Computed values

At the RPBE level, C diffusion along the coincident-site Rh(111)/TaN(0001) heterointerface (N-terminated, WC-type TaN) (lattices matched 16:13 by surface cells, in-plane rotation 13.9°, TaN lattice strained to fit by 1.5% and 1.5%) (remark: the same calculation in r2SCAN missed its lab check; an idealized interface) shows an activation energy for migration of interstitial C along [-101] of 1.20 eV and an activation energy for migration of interstitial C along [1-21] of 1.20 eV.
According to PBEsol, carbon grain-boundary diffusion along the CSL Σ5 (210)[001] symmetric tilt boundary in face-centred cubic gold (remark: the same calculation in r2SCAN missed its lab check) has an activation energy for migration of interstitial C along [001] of 0.31 eV and an activation energy for migration of interstitial C along [1-20] of 0.41 eV.
According to RPBE, C diffusion along the Σ13 (31-40)[0001] symmetric tilt grain boundary in hcp Ru (remark: the same calculation in r2SCAN missed its lab check) has an activation energy for migration of interstitial C along [0001] of 0.68 eV and an activation energy for migration of interstitial C along [5-720] of 1.67 eV.
According to PBEsol, bulk diffusion of C in Cu (remark: the same calculation in r2SCAN missed its lab check) has a migration barrier of interstitial C of 1.20 eV.